Relaxed structures from a DFT study of these cases:
- a layer of atomic H on the Si-terminated PtSi(011) surface; axes b < a < c, 10.1 H atoms/nm²
- subsurface interstitial H under the Si-terminated PtSi(011) surface; axes b < a < c
- inward diffusion of H at the Si-terminated PtSi(011) surface; axes b < a < c
- outward diffusion of H at the Si-terminated PtSi(011) surface; axes b < a < c
- the transition state for diffusion of H into the Si-terminated PtSi(011) surface; axes b < a < c

They can include metastable forms, forms that only their symmetry keeps from distorting, and reference structures, such as a clean host or a free molecule. Many lattices were held, and may come from another functional. Learned potentials proposed many of the starting structures, and made any amorphous part.

A slab (8 H, 32 Pt and 32 Si atoms), relaxed in rev-vdW-DF2 with the first 20 atoms held:
72
Lattice="8.9815 0 0 -1.863 8.7861 0 0 0 24.9" pbc="T T F"
Si 0.197 2.176 5.5
Si 5.962 3.749 5.5
Si 3.756 6.569 5.5
Si 0.54 8.143 5.5
Pt 2.426 1.629 6.359
Pt 6.959 1.682 6.359
Pt 5.985 6.022 6.359
Pt 1.537 6.075 6.359
Pt -0.69 4.241 6.709
Pt 3.758 4.189 6.709
Pt -1.664 8.582 6.709
Pt 2.869 8.634 6.709
Si 4.755 2.121 7.567
Si 1.539 3.695 7.567
Si -0.667 6.514 7.567
Si 5.098 8.088 7.567
Si 1.659 0.991 8.597
Si 7.425 2.565 8.597
Si 5.218 5.384 8.597
Si 2.002 6.958 8.597
Pt 3.864 0.465 9.497
Pt 8.396 0.516 9.496
Pt 2.974 4.909 9.496
Pt 7.423 4.859 9.497
Pt 5.201 3.039 9.81
Pt 0.733 3.067 9.811
Pt -0.221 7.433 9.81
Pt 4.292 7.461 9.812
Si 6.164 0.945 10.646
Si 2.982 2.56 10.647
Si 0.742 5.338 10.646
Si 6.541 6.953 10.647
Si -0.134 1.412 11.727
Si 6.641 4.231 11.728
Si 3.426 5.805 11.727
Si 1.219 8.624 11.728
Pt -0.121 3.686 12.629
Pt 4.418 3.747 12.627
Pt -1.004 8.14 12.627
Pt 3.438 8.079 12.629
Pt 2.168 1.913 12.833
Pt 6.628 1.876 12.831
Pt 1.206 6.269 12.831
Pt 5.727 6.306 12.833
Si 4.396 1.394 13.742
Si 2.176 4.197 13.742
Si -1.027 5.787 13.742
Si 5.735 8.59 13.742
Si 1.205 0.336 14.915
Si 7.971 3.144 14.916
Si 4.764 4.729 14.915
Si 2.549 7.538 14.916
Pt 5.69 2.581 15.567
Pt 1.283 2.685 15.567
Pt 0.268 6.974 15.567
Pt 4.842 7.078 15.567
Pt 3.471 0.809 15.972
Pt 7.979 0.829 15.972
Pt 2.557 5.223 15.972
Pt 7.03 5.201 15.972
Si 5.749 0.276 16.777
Si 3.55 3.104 16.777
Si 0.327 4.669 16.777
Si 7.11 7.497 16.777
H 2.952 0.596 17.508
H 8.078 1.379 17.509
H 6.512 4.989 17.508
H 2.655 5.772 17.509
H 5.678 0.05 18.252
H 3.758 3.219 18.252
H 0.256 4.443 18.252
H 7.318 7.612 18.252

A slab (8 H, 32 Pt and 32 Si atoms), relaxed in rev-vdW-DF2 with the first 20 atoms held:
72
Lattice="8.9815 0 0 -1.863 8.7861 0 0 0 24.9" pbc="T T F"
Si 0.197 2.176 5.5
Si 5.962 3.749 5.5
Si 3.756 6.569 5.5
Si 0.54 8.143 5.5
Pt 2.426 1.629 6.359
Pt 6.959 1.682 6.359
Pt 5.985 6.022 6.359
Pt 1.537 6.075 6.359
Pt -0.69 4.241 6.709
Pt 3.758 4.189 6.709
Pt -1.664 8.582 6.709
Pt 2.869 8.634 6.709
Si 4.755 2.121 7.567
Si 1.539 3.695 7.567
Si -0.667 6.514 7.567
Si 5.098 8.088 7.567
Si 1.659 0.991 8.597
Si 7.425 2.565 8.597
Si 5.218 5.384 8.597
Si 2.002 6.958 8.597
Pt 3.856 0.458 9.538
Pt 8.392 0.514 9.471
Pt 2.97 4.907 9.471
Pt 7.415 4.851 9.538
Pt 5.189 3.032 9.777
Pt 0.738 3.063 9.833
Pt -0.234 7.425 9.777
Pt 4.297 7.456 9.833
Si 6.174 0.955 10.617
Si 0.752 5.348 10.617
Si 2.977 2.544 10.694
Si 6.537 6.937 10.694
Si -0.12 1.417 11.708
Si 3.439 5.81 11.708
Si 6.643 4.248 11.76
Si 1.221 8.641 11.76
Pt -0.116 3.685 12.636
Pt 4.414 3.717 12.555
Pt -1.009 8.11 12.555
Pt 3.443 8.079 12.636
Pt 6.634 1.868 12.794
Pt 1.212 6.261 12.794
Pt 2.146 1.898 12.966
Pt 5.705 6.291 12.966
Si 2.194 4.193 13.646
Si 5.753 8.586 13.646
Si 4.429 1.409 13.789
Si -0.993 5.801 13.789
Si 1.324 0.333 14.866
Si 8.083 3.185 14.925
Si 4.883 4.726 14.866
Si 2.66 7.578 14.925
Pt 5.795 2.621 15.575
Pt 0.372 7.014 15.575
Pt 8.03 0.846 15.7
Pt 2.607 5.239 15.701
Pt 1.373 2.616 15.789
Pt 4.933 7.01 15.79
Pt 3.635 0.782 16.08
Pt 7.194 5.175 16.08
Si 3.638 3.156 16.695
Si 7.198 7.549 16.695
Si 5.901 0.385 16.838
Si 0.479 4.778 16.838
H 0.984 2.323 17.32
H 4.543 6.716 17.32
H 3.198 0.509 17.63
H 6.757 4.902 17.63
H 3.79 3.503 18.143
H -1.632 7.896 18.143
H 5.968 0.22 18.324
H 0.546 4.613 18.324

A slab (8 H, 32 Pt and 32 Si atoms), relaxed in rev-vdW-DF2 with the first 20 atoms held:
72
Lattice="8.9815 0 0 -1.863 8.7861 0 0 0 24.9" pbc="T T F"
Si 0.197 2.176 5.5
Si 5.962 3.749 5.5
Si 3.756 6.569 5.5
Si 0.54 8.143 5.5
Pt 2.426 1.629 6.359
Pt 6.959 1.682 6.359
Pt 5.985 6.022 6.359
Pt 1.537 6.075 6.359
Pt -0.69 4.241 6.709
Pt 3.758 4.189 6.709
Pt -1.664 8.582 6.709
Pt 2.869 8.634 6.709
Si 4.755 2.121 7.567
Si 1.539 3.695 7.567
Si -0.667 6.514 7.567
Si 5.098 8.088 7.567
Si 1.659 0.991 8.597
Si 7.425 2.565 8.597
Si 5.218 5.384 8.597
Si 2.002 6.958 8.597
Pt 3.86 0.456 9.532
Pt 8.391 0.511 9.477
Pt 2.972 4.909 9.478
Pt 7.412 4.857 9.538
Pt 5.193 3.036 9.779
Pt 0.736 3.064 9.815
Pt -0.232 7.421 9.779
Pt 4.295 7.454 9.842
Si 6.172 0.954 10.628
Si 0.753 5.345 10.62
Si 2.979 2.547 10.675
Si 6.534 6.94 10.703
Si -0.122 1.411 11.708
Si 3.441 5.818 11.717
Si 6.633 4.254 11.757
Si 1.236 8.623 11.753
Pt -1.003 8.103 12.55
Pt -0.115 3.689 12.599
Pt 4.411 3.726 12.565
Pt 3.445 8.076 12.677
Pt 6.637 1.876 12.811
Pt 1.214 6.251 12.8
Pt 2.158 1.884 12.922
Pt 5.704 6.303 12.986
Si 2.177 4.173 13.659
Si 5.764 8.601 13.696
Si 4.431 1.412 13.777
Si -0.996 5.805 13.788
Si 1.329 0.322 14.842
Si 8.043 3.201 14.865
Si 4.862 4.736 14.877
Si 2.655 7.577 14.967
Pt 5.784 2.619 15.573
Pt 0.36 6.996 15.585
Pt 1.311 2.672 15.746
Pt 2.587 5.221 15.721
Pt 8.084 0.854 15.798
Pt 4.931 7.024 15.826
Pt 3.582 0.817 16.051
Pt 7.165 5.167 16.07
Si 3.607 3.148 16.711
Si 7.209 7.529 16.742
Si 5.892 0.414 16.841
H 0.277 1.86 16.939
Si 0.44 4.76 16.852
H 4.554 6.713 17.353
H 3.103 0.556 17.591
H 6.726 4.887 17.615
H 3.807 3.493 18.155
H -1.598 7.798 18.204
H 5.856 0.228 18.325
H 0.488 4.601 18.34

A slab (8 H, 32 Pt and 32 Si atoms), relaxed in rev-vdW-DF2 with the first 20 atoms held:
72
Lattice="8.9815 0 0 -1.863 8.7861 0 0 0 24.9" pbc="T T F"
Si 0.197 2.176 5.5
Si 5.962 3.749 5.5
Si 3.756 6.569 5.5
Si 0.54 8.143 5.5
Pt 2.426 1.629 6.359
Pt 6.959 1.682 6.359
Pt 5.985 6.022 6.359
Pt 1.537 6.075 6.359
Pt -0.69 4.241 6.709
Pt 3.758 4.189 6.709
Pt -1.664 8.582 6.709
Pt 2.869 8.634 6.709
Si 4.755 2.121 7.567
Si 1.539 3.695 7.567
Si -0.667 6.514 7.567
Si 5.098 8.088 7.567
Si 1.659 0.991 8.597
Si 7.425 2.565 8.597
Si 5.218 5.384 8.597
Si 2.002 6.958 8.597
Pt 3.868 0.453 9.502
Pt 8.392 0.51 9.491
Pt 2.973 4.911 9.475
Pt 7.414 4.862 9.527
Pt 5.196 3.04 9.786
Pt 0.733 3.068 9.806
Pt -0.228 7.425 9.803
Pt 4.298 7.452 9.841
Si 6.168 0.954 10.628
Si 2.982 2.552 10.637
Si 0.748 5.337 10.626
Si 6.54 6.95 10.704
Si -0.136 1.396 11.722
Si 3.443 5.822 11.714
Si 1.229 8.609 11.729
Si 6.639 4.262 11.752
Pt -0.123 3.677 12.62
Pt 4.42 3.743 12.579
Pt -1.003 8.113 12.616
Pt 3.446 8.091 12.654
Pt 2.16 1.873 12.82
Pt 6.628 1.885 12.806
Pt 1.214 6.252 12.801
Pt 5.711 6.331 12.972
Si 2.167 4.16 13.643
Si 4.409 1.405 13.739
Si 5.765 8.629 13.746
Si -1.005 5.792 13.789
Si 1.266 0.335 14.917
Si 8.03 3.158 14.921
Si 4.855 4.742 14.862
Si 2.614 7.58 14.931
Pt 5.746 2.607 15.538
Pt 1.346 2.694 15.557
Pt 0.327 6.989 15.592
Pt 2.578 5.24 15.708
Pt 4.893 7.009 15.802
Pt 8.034 0.848 15.947
Pt 3.538 0.829 16.005
Pt 7.13 5.162 16.051
Si 3.578 3.152 16.669
Si 5.819 0.369 16.819
Si 0.42 4.701 16.784
Si 7.186 7.516 16.79
H 4.527 6.698 17.332
H 3.029 0.617 17.544
H 8.166 1.392 17.487
H 6.693 4.883 17.6
H 3.744 3.471 18.124
H 5.772 0.208 18.303
H 0.479 4.471 18.263
H -1.617 7.664 18.265

A slab (8 H, 32 Pt and 32 Si atoms), relaxed in rev-vdW-DF2 with the first 20 atoms held:
72
Lattice="8.9815 0 0 -1.863 8.7861 0 0 0 24.9" pbc="T T F"
Si 0.197 2.176 5.5
Si 5.962 3.749 5.5
Si 3.756 6.569 5.5
Si 0.54 8.143 5.5
Pt 2.426 1.629 6.359
Pt 6.959 1.682 6.359
Pt 5.985 6.022 6.359
Pt 1.537 6.075 6.359
Pt -0.69 4.241 6.709
Pt 3.758 4.189 6.709
Pt -1.664 8.582 6.709
Pt 2.869 8.634 6.709
Si 4.755 2.121 7.567
Si 1.539 3.695 7.567
Si -0.667 6.514 7.567
Si 5.098 8.088 7.567
Si 1.659 0.991 8.597
Si 7.425 2.565 8.597
Si 5.218 5.384 8.597
Si 2.002 6.958 8.597
Pt 3.863 0.455 9.494
Pt 8.4 0.515 9.495
Pt 2.97 4.917 9.492
Pt 7.424 4.858 9.504
Pt 5.189 3.043 9.802
Pt 0.738 3.071 9.812
Pt -0.223 7.429 9.816
Pt 4.292 7.465 9.819
Si 6.165 0.956 10.63
Si 2.98 2.549 10.639
Si 6.537 6.954 10.646
Si 0.74 5.337 10.651
Si -0.134 1.398 11.728
Si 6.645 4.249 11.73
Si 3.427 5.826 11.721
Si 1.21 8.597 11.726
Pt -0.124 3.679 12.639
Pt 4.417 3.769 12.612
Pt -1.017 8.117 12.645
Pt 3.435 8.101 12.642
Pt 2.164 1.876 12.818
Pt 6.641 1.9 12.807
Pt 5.72 6.322 12.84
Pt 1.212 6.249 12.85
Si 4.417 1.439 13.676
Si 2.145 4.147 13.687
Si 5.727 8.606 13.747
Si -1.032 5.796 13.762
Si 1.183 0.311 14.938
Si 7.973 3.147 14.944
Si 4.778 4.743 14.91
Si 2.557 7.545 14.923
Pt 5.681 2.58 15.549
Pt 1.277 2.676 15.592
Pt 0.274 6.982 15.639
Pt 4.848 7.077 15.602
Pt 3.453 0.844 15.774
Pt 2.515 5.236 15.763
Pt 7.969 0.83 15.987
Pt 7.029 5.198 15.989
Si 5.713 0.303 16.706
Si 3.501 3.142 16.67
Si 0.329 4.695 16.777
Si 7.105 7.498 16.808
H 8.074 1.372 17.527
H 6.538 4.963 17.532
H 3.708 3.405 18.132
H 5.476 0.111 18.171
H 0.315 4.445 18.254
H 7.29 7.613 18.286
H 3.187 6.034 23.035
H 2.501 6.338 23.055

A slab (8 H, 32 Pt and 32 Si atoms), relaxed in rev-vdW-DF2 with the first 20 atoms held:
72
Lattice="8.9815 0 0 -1.863 8.7861 0 0 0 24.9" pbc="T T F"
Si 0.197 2.176 5.5
Si 5.962 3.749 5.5
Si 3.756 6.569 5.5
Si 0.54 8.143 5.5
Pt 2.426 1.629 6.359
Pt 6.959 1.682 6.359
Pt 5.985 6.022 6.359
Pt 1.537 6.075 6.359
Pt -0.69 4.241 6.709
Pt 3.758 4.189 6.709
Pt -1.664 8.582 6.709
Pt 2.869 8.634 6.709
Si 4.755 2.121 7.567
Si 1.539 3.695 7.567
Si -0.667 6.514 7.567
Si 5.098 8.088 7.567
Si 1.659 0.991 8.597
Si 7.425 2.565 8.597
Si 5.218 5.384 8.597
Si 2.002 6.958 8.597
Pt 3.862 0.467 9.497
Pt 8.406 0.52 9.514
Pt 2.975 4.914 9.509
Pt 7.437 4.854 9.474
Pt 5.193 3.043 9.831
Pt 0.737 3.08 9.808
Pt -0.2 7.436 9.82
Pt 4.271 7.472 9.797
Si 6.55 6.959 10.549
Si 6.16 0.951 10.64
Si 2.979 2.561 10.643
Si 0.736 5.336 10.667
Si -0.132 1.403 11.743
Si 6.639 4.248 11.715
Si 3.423 5.811 11.744
Si 1.214 8.612 11.738
Pt 3.438 8.115 12.64
Pt -0.15 3.681 12.667
Pt 4.432 3.79 12.736
Pt 5.732 6.367 12.716
Pt -0.99 8.123 12.68
Pt 2.157 1.899 12.8
Pt 6.604 1.917 12.809
Pt 1.205 6.245 12.85
Si 2.154 4.169 13.7
Si 5.749 8.658 13.689
Si 4.381 1.394 13.754
Si -1.062 5.791 13.814
H 5.094 6.495 14.318
Si 1.211 0.286 14.964
Si 7.97 3.105 14.973
Si 2.591 7.544 14.978
Si 4.803 4.675 15.064
Pt 1.3 2.666 15.53
Pt 5.703 2.517 15.61
Pt 0.286 6.943 15.634
Pt 2.544 5.215 15.819
Pt 7.961 0.743 15.955
Pt 3.466 0.795 16.002
Pt 4.784 6.992 16.011
Pt 7.058 5.127 16.102
Si 3.494 3.083 16.749
Si 0.365 4.655 16.808
Si 5.723 0.325 16.899
Si 7.138 7.462 16.854
H 2.954 0.577 17.541
H 8.142 1.292 17.49
H 6.675 4.825 17.659
H 3.632 3.326 18.22
H 0.434 4.366 18.277
H -1.557 7.66 18.307
H 5.652 0.273 18.391

A slab (8 H, 32 Pt and 32 Si atoms), relaxed in rev-vdW-DF2 with the first 20 atoms held:
72
Lattice="8.9815 0 0 -1.863 8.7861 0 0 0 24.9" pbc="T T F"
Si 0.197 2.176 5.5
Si 5.962 3.749 5.5
Si 3.756 6.569 5.5
Si 0.54 8.143 5.5
Pt 2.426 1.629 6.359
Pt 6.959 1.682 6.359
Pt 5.985 6.022 6.359
Pt 1.537 6.075 6.359
Pt -0.69 4.241 6.709
Pt 3.758 4.189 6.709
Pt -1.664 8.582 6.709
Pt 2.869 8.634 6.709
Si 4.755 2.121 7.567
Si 1.539 3.695 7.567
Si -0.667 6.514 7.567
Si 5.098 8.088 7.567
Si 1.659 0.991 8.597
Si 7.425 2.565 8.597
Si 5.218 5.384 8.597
Si 2.002 6.958 8.597
Pt 3.866 0.467 9.476
Pt 8.403 0.514 9.51
Pt 2.976 4.915 9.506
Pt 7.42 4.862 9.498
Pt 5.197 3.039 9.827
Pt 0.735 3.084 9.803
Pt -0.209 7.426 9.828
Pt 4.295 7.459 9.791
Si 6.17 0.953 10.646
Si 2.978 2.554 10.634
Si 6.544 6.95 10.63
Si 0.746 5.34 10.691
Si -0.126 1.404 11.724
Si 6.629 4.234 11.728
Si 3.425 5.802 11.738
Si 1.215 8.612 11.712
Pt 3.458 8.127 12.522
Pt -0.139 3.683 12.624
Pt 4.422 3.76 12.669
Pt -0.972 8.11 12.652
Pt 2.151 1.887 12.8
Pt 5.746 6.342 12.826
Pt 6.631 1.878 12.856
Pt 1.241 6.258 12.912
Si 4.38 1.389 13.745
Si 2.148 4.141 13.702
Si 5.846 8.645 13.715
Si -1.035 5.773 13.789
H 3.953 7.702 14.236
Si 7.951 3.118 14.923
Si 4.765 4.694 14.948
Si 1.21 0.282 14.961
Si 2.432 7.476 15.074
Pt 5.679 2.541 15.598
Pt 1.268 2.641 15.556
Pt 0.197 6.917 15.705
Pt 4.849 7.028 15.655
Pt 2.491 5.174 15.824
Pt 3.475 0.776 16.004
Pt 7.975 0.796 15.988
Pt 7.003 5.139 16.03
Si 3.509 3.095 16.726
Si 5.758 0.278 16.842
Si 0.297 4.605 16.812
Si 7.058 7.455 16.855
H 8.095 1.347 17.522
H 2.977 0.598 17.553
H 6.527 4.9 17.575
H 3.651 3.344 18.195
H 5.694 0.059 18.319
H 0.275 4.297 18.278
H 7.208 7.57 18.337

A slab (8 H, 32 Pt and 32 Si atoms), relaxed in rev-vdW-DF2 with the first 20 atoms held:
72
Lattice="8.9815 0 0 -1.863 8.7861 0 0 0 24.9" pbc="T T F"
Si 0.197 2.176 5.5
Si 5.962 3.749 5.5
Si 3.756 6.569 5.5
Si 0.54 8.143 5.5
Pt 2.426 1.629 6.359
Pt 6.959 1.682 6.359
Pt 5.985 6.022 6.359
Pt 1.537 6.075 6.359
Pt -0.69 4.241 6.709
Pt 3.758 4.189 6.709
Pt -1.664 8.582 6.709
Pt 2.869 8.634 6.709
Si 4.755 2.121 7.567
Si 1.539 3.695 7.567
Si -0.667 6.514 7.567
Si 5.098 8.088 7.567
Si 1.659 0.991 8.597
Si 7.425 2.565 8.597
Si 5.218 5.384 8.597
Si 2.002 6.958 8.597
Pt 3.873 0.459 9.508
Pt 8.384 0.513 9.476
Pt 2.979 4.92 9.5
Pt 7.417 4.859 9.527
Pt 5.198 3.042 9.819
Pt 0.732 3.075 9.81
Pt -0.217 7.429 9.762
Pt 4.303 7.458 9.842
Si 2.984 2.564 10.62
Si 6.16 0.947 10.655
Si 0.741 5.342 10.65
Si 6.543 6.944 10.665
Si -0.173 1.407 11.713
Si 3.422 5.826 11.744
Si 1.216 8.601 11.729
Si 6.635 4.239 11.755
Pt -1.084 8.063 12.482
Pt -0.136 3.664 12.647
Pt 2.155 1.916 12.742
Pt 4.414 3.771 12.656
Pt 3.42 8.084 12.703
Pt 6.599 1.873 12.831
Pt 1.179 6.257 12.846
Pt 5.716 6.297 12.89
Si 2.139 4.167 13.704
Si 4.356 1.421 13.795
Si -1.01 5.821 13.821
Si 5.721 8.606 13.775
H 1.325 0.349 13.858
Si 8.021 3.144 14.946
Si 4.814 4.741 14.913
Si 2.536 7.577 14.979
Si 1.278 0.33 15.491
Pt 5.736 2.605 15.584
Pt 4.843 7.07 15.632
Pt 1.338 2.727 15.653
Pt 2.565 5.249 15.795
Pt 0.315 6.928 15.751
Pt 7.963 0.849 16.029
Pt 7.057 5.161 16.039
Pt 3.56 0.869 16.122
Si 3.606 3.207 16.737
Si 0.37 4.683 16.838
Si 5.789 0.234 16.879
Si 7.012 7.426 16.874
H 8.019 1.414 17.561
H 6.575 4.884 17.577
H 3.162 0.662 17.694
H 3.763 3.514 18.195
H 0.356 4.353 18.3
H 5.778 0.002 18.354
H 7.162 7.571 18.352

A slab (8 H, 32 Pt and 32 Si atoms), relaxed in rev-vdW-DF2 with the first 20 atoms held:
72
Lattice="8.9815 0 0 -1.863 8.7861 0 0 0 24.9" pbc="T T F"
Si 0.197 2.176 5.5
Si 5.962 3.749 5.5
Si 3.756 6.569 5.5
Si 0.54 8.143 5.5
Pt 2.426 1.629 6.359
Pt 6.959 1.682 6.359
Pt 5.985 6.022 6.359
Pt 1.537 6.075 6.359
Pt -0.69 4.241 6.709
Pt 3.758 4.189 6.709
Pt -1.664 8.582 6.709
Pt 2.869 8.634 6.709
Si 4.755 2.121 7.567
Si 1.539 3.695 7.567
Si -0.667 6.514 7.567
Si 5.098 8.088 7.567
Si 1.659 0.991 8.597
Si 7.425 2.565 8.597
Si 5.218 5.384 8.597
Si 2.002 6.958 8.597
Pt 3.865 0.454 9.504
Pt 8.401 0.51 9.492
Pt 2.968 4.91 9.48
Pt 7.424 4.856 9.516
Pt 5.187 3.047 9.796
Pt 0.73 3.076 9.83
Pt -0.224 7.433 9.808
Pt 4.292 7.445 9.825
Si 6.156 0.94 10.573
Si 2.977 2.559 10.637
Si 0.742 5.343 10.647
Si 6.546 6.951 10.651
Si -0.141 1.404 11.729
Si 6.652 4.236 11.743
Si 3.438 5.815 11.72
Si 1.231 8.618 11.736
Pt 4.407 3.75 12.624
Pt -0.998 8.132 12.648
Pt 6.58 1.872 12.717
Pt -0.147 3.665 12.698
Pt 3.454 8.088 12.659
Pt 2.14 1.897 12.819
Pt 1.225 6.266 12.823
Pt 5.741 6.297 12.857
Si 4.369 1.403 13.723
Si 2.167 4.181 13.682
Si 5.764 8.581 13.733
Si -1.001 5.824 13.782
H 6.936 1.563 14.692
Si 1.29 0.376 14.936
Si 4.853 4.797 14.894
Si 2.623 7.606 14.943
Si 8.099 3.311 15.046
Pt 5.784 2.663 15.537
Pt 1.366 2.716 15.594
Pt 0.347 7.037 15.606
Pt 4.904 7.121 15.631
Pt 2.594 5.281 15.761
Pt 8.053 0.845 16.04
Pt 3.592 0.878 16.025
Pt 7.095 5.272 16.069
Si 3.603 3.206 16.702
Si 0.434 4.787 16.821
Si 7.211 7.553 16.847
Si 5.808 0.262 16.871
H 3.093 0.673 17.57
H 8.254 1.369 17.569
H 6.592 5.066 17.608
H 3.779 3.486 18.163
H 5.757 0.055 18.35
H 0.441 4.524 18.295
H -1.567 7.681 18.322

A slab (8 H, 32 Pt and 32 Si atoms), relaxed in rev-vdW-DF2 with the first 20 atoms held:
72
Lattice="8.9815 0 0 -1.863 8.7861 0 0 0 24.9" pbc="T T F"
Si 0.197 2.176 5.5
Si 5.962 3.749 5.5
Si 3.756 6.569 5.5
Si 0.54 8.143 5.5
Pt 2.426 1.629 6.359
Pt 6.959 1.682 6.359
Pt 5.985 6.022 6.359
Pt 1.537 6.075 6.359
Pt -0.69 4.241 6.709
Pt 3.758 4.189 6.709
Pt -1.664 8.582 6.709
Pt 2.869 8.634 6.709
Si 4.755 2.121 7.567
Si 1.539 3.695 7.567
Si -0.667 6.514 7.567
Si 5.098 8.088 7.567
Si 1.659 0.991 8.597
Si 7.425 2.565 8.597
Si 5.218 5.384 8.597
Si 2.002 6.958 8.597
Pt 3.869 0.452 9.508
Pt 8.418 0.533 9.533
Pt 2.982 4.904 9.516
Pt 7.39 4.858 9.567
Pt 5.19 2.996 9.739
Pt 0.687 3.113 9.797
Pt -0.208 7.437 9.812
Pt 4.308 7.479 9.83
Si 2.893 2.513 10.558
Si 6.207 0.962 10.7
Si 0.764 5.369 10.671
Si 6.557 6.984 10.656
H 4.57 3.127 11.367
Si -0.083 1.451 11.764
Si 3.509 5.842 11.772
Si 1.275 8.663 11.768
Si 6.749 4.336 11.853
Pt -0.044 3.733 12.701
Pt -0.943 8.177 12.668
Pt 3.498 8.158 12.66
Pt 2.228 1.966 12.811
Pt 1.277 6.308 12.845
Pt 6.719 1.946 12.903
Pt 4.56 3.895 12.939
Pt 5.807 6.419 12.874
Si 4.451 1.469 13.793
Si 2.227 4.239 13.758
Si -0.945 5.884 13.829
Si 5.808 8.665 13.798
Si 1.303 0.409 14.941
Si 8.054 3.244 15.007
Si 2.665 7.643 14.971
Si 4.892 4.838 15.171
Pt 5.78 2.636 15.636
Pt 1.38 2.763 15.59
Pt 0.38 7.077 15.65
Pt 4.95 7.179 15.691
Pt 2.608 5.343 15.865
Pt 3.565 0.881 16.038
Pt 8.077 0.926 16.004
Pt 7.152 5.303 16.085
Si 3.583 3.194 16.774
Si 0.444 4.775 16.832
Si 7.231 7.621 16.842
Si 5.847 0.388 16.856
H 8.19 1.479 17.54
H 3.053 0.669 17.579
H 6.71 5.087 17.643
H 3.707 3.431 18.247
H 5.793 0.188 18.336
H 0.464 4.496 18.303
H -1.546 7.765 18.315

A slab (8 H, 32 Pt and 32 Si atoms), relaxed in rev-vdW-DF2 with the first 20 atoms held:
72
Lattice="8.9815 0 0 -1.863 8.7861 0 0 0 24.9" pbc="T T F"
Si 0.197 2.176 5.5
Si 5.962 3.749 5.5
Si 3.756 6.569 5.5
Si 0.54 8.143 5.5
Pt 2.426 1.629 6.359
Pt 6.959 1.682 6.359
Pt 5.985 6.022 6.359
Pt 1.537 6.075 6.359
Pt -0.69 4.241 6.709
Pt 3.758 4.189 6.709
Pt -1.664 8.582 6.709
Pt 2.869 8.634 6.709
Si 4.755 2.121 7.567
Si 1.539 3.695 7.567
Si -0.667 6.514 7.567
Si 5.098 8.088 7.567
Si 1.659 0.991 8.597
Si 7.425 2.565 8.597
Si 5.218 5.384 8.597
Si 2.002 6.958 8.597
Pt 3.871 0.462 9.5
Pt 8.378 0.512 9.474
Pt 2.975 4.902 9.471
Pt 7.424 4.855 9.551
Pt 5.194 3.041 9.809
Pt 0.73 3.053 9.841
Pt -0.229 7.446 9.767
Pt 4.287 7.452 9.836
Si 6.153 0.943 10.641
Si 0.77 5.334 10.6
Si 2.982 2.555 10.662
Si 6.523 6.946 10.66
Si -0.191 1.44 11.704
Si 3.451 5.792 11.72
Si 1.243 8.649 11.727
Si 6.636 4.22 11.767
H -0.422 6.574 12.407
Pt -1.062 8.196 12.544
Pt 4.405 3.735 12.642
Pt -0.148 3.643 12.727
Pt 3.421 8.049 12.673
Pt 6.592 1.855 12.827
Pt 1.231 6.183 12.836
Pt 2.152 1.863 12.852
Pt 5.739 6.3 12.906
Si 2.169 4.121 13.723
Si 4.383 1.374 13.773
Si 5.696 8.587 13.783
Si -1.085 5.659 13.902
Si 1.21 0.301 14.923
Si 4.795 4.726 14.943
Si 7.964 3.108 15.024
Si 2.56 7.536 14.962
Pt 5.681 2.558 15.592
Pt 1.293 2.658 15.592
Pt 0.256 6.95 15.591
Pt 4.846 7.048 15.664
Pt 2.523 5.217 15.798
Pt 3.478 0.79 16.019
Pt 7.985 0.797 16.004
Pt 7.028 5.151 16.141
Si 3.518 3.112 16.726
Si 5.749 0.258 16.834
Si 0.355 4.661 16.835
Si 7.121 7.48 16.838
H 8.103 1.337 17.544
H 2.96 0.566 17.554
H 6.556 4.919 17.682
H 3.671 3.39 18.189
H 5.686 0.054 18.313
H 0.402 4.391 18.309
H -1.61 7.645 18.302

A slab (8 H, 32 Pt and 32 Si atoms), relaxed in rev-vdW-DF2 with the first 20 atoms held:
72
Lattice="8.9815 0 0 -1.863 8.7861 0 0 0 24.9" pbc="T T F"
Si 0.197 2.176 5.5
Si 5.962 3.749 5.5
Si 3.756 6.569 5.5
Si 0.54 8.143 5.5
Pt 2.426 1.629 6.359
Pt 6.959 1.682 6.359
Pt 5.985 6.022 6.359
Pt 1.537 6.075 6.359
Pt -0.69 4.241 6.709
Pt 3.758 4.189 6.709
Pt -1.664 8.582 6.709
Pt 2.869 8.634 6.709
Si 4.755 2.121 7.567
Si 1.539 3.695 7.567
Si -0.667 6.514 7.567
Si 5.098 8.088 7.567
Si 1.659 0.991 8.597
Si 7.425 2.565 8.597
Si 5.218 5.384 8.597
Si 2.002 6.958 8.597
Pt 3.872 0.452 9.499
Pt 8.372 0.514 9.522
Pt 7.405 4.822 9.545
Pt 2.983 4.9 9.534
Pt 0.724 3.024 9.787
Pt 5.176 3.023 9.828
Pt 4.305 7.446 9.801
Pt -0.264 7.486 9.803
Si 0.731 5.378 10.361
Si 6.147 0.934 10.643
Si 2.964 2.539 10.653
Si 6.538 6.93 10.679
Si 1.186 8.582 11.725
Si -0.162 1.351 11.779
Si 6.656 4.176 11.8
Si 3.447 5.786 11.776
H 0.489 5.094 11.943
Pt 3.44 8.086 12.604
Pt 4.404 3.719 12.692
Pt -1.004 8.082 12.711
Pt 6.566 1.798 12.84
Pt 2.127 1.863 12.805
Pt -0.21 3.549 12.896
Pt 5.725 6.283 12.868
Pt 1.287 6.311 12.996
Si 4.345 1.351 13.77
Si 2.151 4.122 13.76
Si 5.712 8.557 13.785
Si -1.034 5.783 13.882
Si 2.52 7.505 14.913
Si 1.173 0.266 14.997
Si 4.785 4.682 14.978
Si 7.921 3.108 15.128
Pt 5.65 2.503 15.627
Pt 1.275 2.632 15.582
Pt 4.789 7.031 15.632
Pt 0.258 6.946 15.748
Pt 2.529 5.194 15.855
Pt 3.452 0.743 16.015
Pt 7.936 0.763 16.031
Pt 6.988 5.182 16.107
Si 3.479 3.07 16.737
Si 5.708 0.202 16.847
Si 0.329 4.662 16.84
Si 7.075 7.469 16.892
H 2.955 0.559 17.564
H 8.059 1.299 17.572
H 6.488 4.939 17.645
H 3.606 3.318 18.208
H 0.328 4.354 18.305
H 3.78 8.762 18.323
H 7.244 7.606 18.37
